Simulation summary

Within r2SCAN+rVV10, HfSi2O6 (C2/c, No. 15) is found to have a r2SCAN+rVV10 work of adhesion Wad with Ni(111) of 1.08 J/m^2, an excess energy per unit area of the interface with nickel (111) at the r²SCAN+rVV10 level of 2.57 J/m^2 and a wetting ratio Wad/2γ with Ni(111) (r²SCAN+rVV10) of 0.22.
HfTaC2 (R-3m) was studied in r2SCAN+rVV10, where its r2SCAN+rVV10 work of adhesion Wad with Ni(111) equals 3.25 J/m^2, its excess energy per unit area of the interface with nickel (111) at the r²SCAN+rVV10 level equals 1.30 J/m^2 and its wetting ratio Wad/2γ with Ni(111) (r²SCAN+rVV10) equals 0.66.